First-principles data

At the r²SCAN level, TiPt6Sn (space group I4/mmm) shows a magnetic moment of 0.00 μ_B/atom. At the r2SCAN+U level, the calcium manganite (131) surface (space group No. 63) shows a surface energy per unit area of 1.29 J/m^2. At the r²SCAN level, Ti$_5$Mg$_2$N$_7$ (space group No. 12) shows a B$_0$ of 256 GPa. At the r²SCAN level, BaNaBr$_3$ (space group No. 62) shows a ρ of 4.11 g/cm3 and an energy relative to the most stable decomposition products of 18 meV per atom. According to r2SCAN's bands fitted to HSE06's (with spin-orbit coupling), TiFeTe (space group No. 216) (temperature: 300, bands: hse06, carriers: holes, doping: 19) has a band gap used in the calculation (HSE06 with spin-orbit coupling) of 2.01 eV. At the r²SCAN level, LuDy$_3$O$_6$ (space group No. 206) shows a shear modulus of 69 GPa and a tensile modulus of 180 GPa. According to r²SCAN, HfScTe$_3$ (space group No. 156) has an atomic volume of 30.3 Å³/atom. According to r²SCAN, Re$_2$Al$_2$O$_9$ (space group No. 36) has a formation energy from the elements of -2.28 eV/atom.